Simulation summary

Task: estimate the DFT (LDA) result for CoCu3In2 (Cm) (remark: doubtful: it includes the strain energy of another functional's geometry).
Answer: E_f 0.15 eV/atom

Task: estimate the RPA@r2SCAN result for CaAuAs (P63mc) (remark: doubtful: it includes the strain energy of another functional's geometry).
Answer: E_f -0.89 eV/atom

Q: What does DFT-PBEsol give for CrPt3 (I4/mmm)?
A: The E_f is -0.21 eV/atom.

Q: What does DFT-PBEsol give for V2RhAuNi8 (P-4m2)?
A: The E_f is -0.10 eV/atom.

Task: estimate the DFT-HSE06 result for Zr3VIn2C2 (P3m1).
Answer: E_f -0.70 eV/atom

Q: What does MACE-MPA-0 (machine-learned potential) give for CuGeOS (P4/nmm) (remark: doubtful: it includes the strain energy of another functional's geometry)?
A: The E_f is -0.50 eV/atom.

Q: What does SevenNet-0+D3(BJ) (machine-learned potential) give for AsOF (P2_1/c)?
A: The E_f is -1.64 eV/atom.

Task: estimate the BLYP result for AlB2N2P (P3m1).
Answer: E_f -0.61 eV/atom